Computed values

Within rev-vdW-DF2, SiH₂I/PF₃-covered δ-Ni₂Si(100) (b < a < c, Ni-terminated, 2.9 PF₃/nm²) (1.05 nm² cell) (remark: the layer rearranges into a higher form than its reference, and a lower one may exist) is found to have a shortest Si–Ni bond length between adsorbate and surface of 2.23 Å, a shortest H–Ni bond length between adsorbate and surface of 1.62 Å, a shortest I–Ni bond length between adsorbate and surface of 2.65 Å, a longest Si–H bond in the adsorbed species of 1.68 Å and a d_Si–I of the adsorbed species of 2.68 Å.
The band of the symmetric C-H stretch of CH3 bonded to Si (3 modes per cell) at the reacting site after the step SiMe3(NMe2) → SiMe3* + NMe2* on GaAs(110) (bare) (1.4 nm² cell) was studied in PBEsol (remark: the product may have lower forms), where its harmonic band position averaged over modes with intensities as weights equals 2912 cm⁻¹.
Within rev-vdW-DF2, the reaction Ir(C2H4)2(acac)* → Ir(C2H4)2* + acac* on Ir(111) precovered with 7.4 Si per nm² (1.61 nm² cell, acac: acetylacetonate) is found to have an iridium-oxygen distance in the activated complex (bond being broken) of 2.40 Å, a ν‡ (magnitude of the imaginary frequency, fixed slab) of 83 cm⁻¹, a net Bader charge on the adsorbate in the activated complex of -2.35 e and a zero-point energy correction to the forward activation energy of -0.01 eV.
Within collision theory for hard spheres 5 Å across, the exchange reaction Nb(CH₃)Cl₄(g) + Al(CH₃)₃(g) → Nb(CH₃)₂Cl₃(g) + Al(CH₃)₂Cl(g) (remark: not checked against measurements; no saddle was found, and the real rate may be far lower; one step's saddle wasn't found in DFT) is found to have a base-10 logarithm of an upper limit to the limiting high-pressure rate constant k_∞ in cm³ molecule⁻¹ s⁻¹ at 100 °C of -9.5, a base-10 logarithm of an upper limit to the limiting high-pressure rate constant k_∞ in cm³ molecule⁻¹ s⁻¹ at 200 °C of -9.5, a base-10 logarithm of an upper limit to the limiting high-pressure rate constant k_∞ in cm³ molecule⁻¹ s⁻¹ at 300 °C of -9.4 and a base-10 logarithm of an upper limit to the limiting high-pressure rate constant k_∞ in cm³ molecule⁻¹ s⁻¹ at 400 °C of -9.4.
Within LDA on r2SCAN+rVV10 geometries, a slab model of the monoclinic ZrO₂ (1̄11) surface (P21/c, free-standing, 6 cation layers) (bare, doped with 1 Sr for Zr and 1 O vacancy per 44 Å² cell, dopants in the second cation layer) (remark: not checked against measurements; includes a move of the O vacancy to the surface) is found to have a dopant formation energy with rock-salt SrO as source and monoclinic ZrO₂ as sink of 0.510 eV per Sr and a doping-induced change in the vacuum level difference (dopant-side surface minus opposite surface) of -0.58 eV.
Within HSE06 ΔSCF on r2SCAN+rVV10 geometries, a surface O atom (bonded to H and 2 La, and to Al of the adsorbate; 0.2 Å above the adsorbate-free surface's top heavy atom) beside the adsorbed product of the step O-AlMeCl* + H2O → O-AlCl(OH)* + CH4 (earlier: AlMe2Cl monomer binds at O-H and loses Me as CH4) on (0001)-oriented hexagonal La₂O₃ with a hydroxylated surface carrying 10.0 OH sites per nm² (coverage 0.83 per nm²) (remark: its lab check passed, but had no case like this; one of several forms of this termination; the surface is metastable, as it has a lower form; the substrate's O line converged slowly; the product may have lower forms; a little less sure, as it converged slowly) is found to have an O 1s BE shift from the substrate signal of 3.70 eV.
Within HSE06, an added Cl atom (bonded to 1 Zn at 2.38 Å, 1 Ga at 2.39 Å and 1 In at 2.49 Å; 3.3 Å into the amorphous InGaZnO4 from the interface) at an O vacancy with added Cl (charge +1; 3.3 Å into the amorphous InGaZnO4 from the interface) in a stack of a-SiO₂-coated a-InGaZnO₄ (remark: one small model of the interface; includes a wider rearrangement of the stack) is found to have a ground-state Cl partial charge from intrinsic atomic orbitals of -0.26 e.
Within r2SCAN on r2SCAN+rVV10 geometries, the reaction Si-Si + H2S → Si-SH + H-Si of one molecule with one Si-Si bond in silicon (amorphous, hydrogenated, 10 at.% H, cell formula H₁₂Si₁₀₈) (at one 2.39 Å bond picked for a low transition state, with the attacked Si bonded to 4 Si, and the leaving Si to 4 Si at angles of 94°, 120° and 124° to the bond) (remark: not checked against measurements; a learned potential made the glass; some cells of the glass have a lower form) is found to have an energy of the pre-reaction complex relative to the gas-phase molecule and the bare glass of 0.35 eV.
Within HSE06, interstitial H near the interface of HfO2/SiO2 on Si0.75Ge0.25(001) strained to Si (3.7 Å into the Si0.75Ge0.25 from interface 1, the upper (001) face of Si0.75Ge0.25 against SiO2, bonded to 2 Si at charge +1, bonded to 1 Si at charge -1) (remark: one site in one model; this method missed its lab check) is found to have an effective correlation energy U (negative for negative-U behavior), charge state 0 of 0.02 eV.
An O atom (bonded to 1 In and 3 Zn; 3.86 Å from the defect) at an O vacancy holding one H (charge +1; as H on metal; the missing O was bonded to 2 In and 2 Zn; nearest metals Zn at 2.0 Å, In at 2.2 Å, Zn at 2.3 Å, In at 2.4 Å and In at 2.8 Å) in amorphous In-Zn oxide (In:Zn = 1:5) was studied in LAK on r2SCAN geometries (remark: such values missed their lab check; a learned potential made the glass; the sign means little, as η is near 1), where its ¹⁷O quadrupolar coupling constant C_Q equals 2.98 MHz.
A C atom (in C8H20N2Ti; bonded to 2 H, N and C; one of 4 alike) of the adsorbed product of the step O-H* + O-Ti(NEt2)3* → (O)2Ti(NEt2)2* + HNEt2 (earlier: Ti(NEt2)4 binds at O-H and loses NEt2 as HNEt2) on hydroxylated anatase TiO2(001), with 4.7 terminal OH per nm² (coverage 0.78 per nm²) was studied in r2SCAN on r2SCAN+rVV10 geometries (remark: the real surface's full reconstruction is left out; the product may have lower forms), where its Bader atomic charge q(C) in the electronic ground state equals 0.33 e, its q_Bader(C) with the core hole (hole charge included) equals -0.72 e, its adsorbate Bader electron gain in the core-hole state (overstates charge transfer) equals 0.19 and its max–min spread in initial-state C 1s chemical shifts among like atoms equals 0.26 eV.
The reaction H(surface) + HCl(g) → Cl(surface) + H2(g) on Ge(111) with top-site H termination (one H per top Ge atom) and 4.8 Cl per nm² substituted for H (1.25 nm² cell) was studied in RPBE//r2SCAN+rVV10 (remark: r2SCAN+rVV10 missed its lab check on metals), where its integral reaction energy at this coverage, averaged from zero coverage equals -0.46 eV and its average reaction energy from 2.4 per nm² to this coverage equals -0.36 eV.
Within HSE06, Pt on Si's site next to interstitial H in diamond cubic Si (space group Fd-3m) (in its lowest form at each charge) is found to have a donor level (+1/0) above E_v of 0.34 eV, a pressure coefficient of ε(+1/0) − E_V of 1 meV/GPa and a d[E_C − ε(+1/0)]/dP of -19 meV/GPa.
O* on Rh(100) (the most weakly bound atom of an adsorbed layer of 5.2 O atoms/nm² (3 per cell), with the others left on the surface, most stable site) was studied in rev-vdW-DF2, where its perpendicular height of oxygen measured from the outermost atoms of the clean surface equals 1.33 Å, its distance from the oxygen atom to its nearest rhodium neighbor equals 1.88 Å, its distance between O and its nearest O neighbour in the adsorbed layer equals 2.94 Å and its q_Bader(O) equals -0.67 e.
Within r2SCAN+rVV10, dicobalt hexacarbonyl tert-butylacetylene adsorbed on bare Cu2O(111) (coverage 0.81 per nm², intact) (remark: partly dissociated, with a bond stretched by over 18%; the surface is metastable, as it has a lower form; a bond of the surface opens) is found to have a deformation energy of the surface of 3.25 eV, a deformation energy of the adsorbate of 3.98 eV, an adsorbate-surface interaction energy E_int at the adsorbed geometry of -9.08 eV and a nonlocal dispersion contribution to the adsorption energy of -1.03 eV.
A magnesium–magnesium defect pair (Mg_Si–Mg_Si) in 4H-SiC (4H polytype, charge 0, spin 2, on the hexagonal site of Si and the quasi-cubic site of Si, about C1 symmetry) was studied in r2SCAN on HSE06 geometries (remark: such values missed their lab check; a state with opposed spins is lower; the ground state is unsure; not corrected for spin contamination; values under 150 MHz may be the supercell's), where its D_SS equals 498 MHz and its magnitude of the transverse zero-field splitting from dipolar spin-spin coupling alone equals 21 MHz.
Within PBEsol on rescaled r2SCAN geometries, an unsupported (112) film with a thickness of 0.23 nm, made of intermetallic Al₃Hf (space group I4/mmm) (D022 structure, 1 atomic layer, 300 K, current along [1-10]) (remark: not checked against measurements; the relaxation wasn't fully converged; functionals differ widely on its moments) is found to have a width-normalized ballistic conductance of 1.33 G₀/nm, an area-specific ballistic conductance G_bal/A of 0.439 ×10¹⁵ S/m², an area-normalized ballistic conductance relative to bulk of 0.950 and a CRTA conductivity divided by the bulk value at identical τ of 0.418.
Ni(EtCp)2 adsorbed on Ni/Si-terminated NiSi(111) precovered with 7.8 Ni per nm² (1.54 nm² cell) was studied in optB88-vdW//rev-vdW-DF2 (remark: the same calculation in rev-vdW-DF2 missed its lab check on clean surfaces; an adsorbate's ring lies on the surface, and has nearly left its metal), where its E_ad (negative = bound) equals -2.70 eV.
Within transition-state theory on HSE06-D3(BJ)//r2SCAN+rVV10, the reaction O-H* + O-InEt2* → (O)2InEt* + C2H6 (later ligand exchange; following O-H* + InEt3 → O-InEt2* + C2H6; the grafted In is bonded to one O and one OH of the surface) on OH-covered a-SiO₂ with 4.1 OH sites per nm² (1.45 nm² cell) (remark: r2SCAN+rVV10 missed its lab check on barriers; one patch of a glass that a learned potential made) is found to have a log10 of the first-order rate constant for barrier crossing in 1/s at 100 °C of -3.7, a log10 of the first-order rate constant for barrier crossing in 1/s at 200 °C of -0.1, a log10 of the first-order rate constant for barrier crossing in 1/s at 300 °C of 2.2 and a log10 of the first-order rate constant for barrier crossing in 1/s at 400 °C of 3.9.
Within rev-vdW-DF2, the MnP-type RhSi(011) slab with one Pd-for-Si substitution 1.4 Å from its Si-terminated surface (axes b < a < c, Pd relaxes off the site) is found to have a perpendicular height of palladium measured from the outermost atoms of the clean surface of 0.70 Å, a Pd offset from the lattice site of 2.08 Å, a distance from the palladium atom to its nearest silicon neighbor of 2.30 Å, a distance from the palladium atom to its nearest rhodium neighbor of 2.62 Å, a q_Bader(Pd) of -0.36 e and a largest shift in a host atom's position of 0.18 Å.
Within r²SCAN, a nitrogen–vacancy defect pair (N_Se–v_Se) in zinc selenide ZnSe (charge +1, Cs symmetry, local vibrational mode: the highest of 4, mainly a stretch of Zn-N) (remark: the structure may be metastable in r2SCAN) is found to have a fractional contribution of the defect's nitrogen atom to the kinetic energy of the mode of 0.91, a fraction of the mode's kinetic energy on a Zn atom 1.91 Å from the defect's N atom of 0.07 and a displacement angle θ relative to ⟨100⟩ (defect N) of 25 deg.
Within PBEsol on HSE06 geometries, F on O's site next to N on O's site in monoclinic ZrO2 (space group P21/c) (charge -1, spin 1/2, on the O site with 4 Zr at a mean 2.21 Å and the O site with 3 Zr at a mean 2.09 Å, about C1 symmetry, nucleus: Zr with 7 O at 2.08 to 2.26 Å, 3.24 Å from the atom with the most spin) (remark: hardly checked against measurements for such a metal; much of the isotropic part may be the PAW potential's error; the isotropic part is numerically unsure by about 3 MHz; the orbital term is left out, and may be large; the isotropic part lacks core polarization) is found to have a ⁹¹Zr isotropic hyperfine coupling constant of 23.7 MHz.
Within RPBE//rev-vdW-DF2, CH3 adsorbed on Al/Cu-terminated η2-CuAl(001) (axes b < c < a) (remark: the same calculation in rev-vdW-DF2 missed its lab check on binding energies) is found to have a G_ads (harmonic), 10 Pa, 200 °C of -0.92 eV, a G_ads (harmonic), 10 Pa, 300 °C of -0.69 eV and a G_ads (harmonic), 10 Pa, 400 °C of -0.47 eV.
Within ωB97M-V/C-PCM//B3LYP-D4, H₃PO₄-mediated In–O bond scission in the In₂O₃ model cluster InCl₂(H₂O)-OIn(OH)₂(H₂O) in water (3 further explicit waters, etchant at 1 mol/L, a path on which the metal first binds the new group) (remark: this method missed its lab check; in ωB97M-V/SMD it lies below a neighboring minimum, so is no barrier from that side; includes the metal's uptake of water; the metal may hold too few waters; forms with a further bridge, which can be much lower, were left out) is found to have a first transition-state free energy with respect to infinitely separated reactants (indium–oxygen bond formation and hydrogen transfer, 25 °C) of -93.5 kJ/mol.